Calculated properties

Ag2ZrCl6 [P42/mnm] by r²SCAN+rVV10 => formation energy -1.50 eV per atom
orthorhombic BeO3Si [Ibam] by DFT-HSE06 => formation energy -2.88 eV per atom
tetragonal KNaSi2 [I41/acd] by DFT-r2SCAN => formation energy -0.04 eV per atom
rhombohedral Bi2CaPb2 [R-3m] by DFT-PBEsol => formation energy -0.28 eV per atom
orthorhombic Bi2O3 [Cmcm] by DFT-HSE06 => formation energy -1.09 eV per atom [measured: Bi2O3 (P21/c): formation enthalpy -138 kcal/mol (298 K)]
LiVO3 [P21/c] by r²SCAN+U => formation energy -2.41 eV per atom
Bi13Te12Se4Cl8 [R-3m] by r²SCAN+rVV10 => formation energy -0.57 eV per atom
YAlAs2 [P3m1] by DFT-r2SCAN => formation energy -0.96 eV per atom
tetragonal CuGaS4Sn [I-4] by DFT-HSE06 => formation energy -0.58 eV per atom
NdPdGa [Pnma] by DFT-r2SCAN => formation energy -0.89 eV per atom
orthorhombic CaSc2Te4 [Pnma] by DFT-r2SCAN => formation energy -1.55 eV per atom
tetragonal Cu5SiZn4 [I4/mmm] by DFT-r2SCAN => formation energy -0.04 eV per atom